r2SCAN gives ScZrRuCu (F-43m) a mean Bader charge (Sc) of 1.52 e, a mean Bader charge (Zr) of 1.44 e, a mean Bader charge (Ru) of -1.99 e and a mean Bader charge (Cu) of -0.97 e.

r2SCAN predicts that Ag₂GaAl (R3m) has a mean Bader charge (Ag) of -0.44 e, a mean Bader charge (Ga) of 0.10 e and a mean Bader charge (Al) of 0.78 e.

r2SCAN+rVV10 predicts that PtIn₂I₈ (C2/m) has a mean Bader charge (Pt) of 0.00 e, a mean Bader charge (In) of 1.12 e and a mean Bader charge (I) of -0.28 e.

r2SCAN gives La₃SbO₇ (P-1) a mean Bader charge (La) of 2.16 e, a mean Bader charge (Sb) of 3.03 e and a mean Bader charge (O) of -1.36 e.

r2SCAN+rVV10 gives HgV₄Te₈ (F-43m) a mean Bader charge (Hg) of 0.05 e, a mean Bader charge (V) of 1.16 e and a mean Bader charge (Te) of -0.59 e.

r2SCAN+rVV10 gives Fr4ZnSb2 (R-3m) a mean Bader charge (Fr) of 0.68 e, a mean Bader charge (Zn) of -0.10 e and a mean Bader charge (Sb) of -1.32 e.

r2SCAN+U gives KMnScF6 (P-31c) a mean Bader charge (K) of 0.92 e, a mean Bader charge (Mn) of 1.65 e, a mean Bader charge (Sc) of 2.24 e and a mean Bader charge (F) of -0.80 e.

r2SCAN gives NaBa3Gd3Si6O20 (Ama2) a mean Bader charge (Na) of 0.90 e, a mean Bader charge (Ba) of 1.66 e, a mean Bader charge (Gd) of 2.23 e, a mean Bader charge (Si) of 3.31 e and a mean Bader charge (O) of -1.62 e.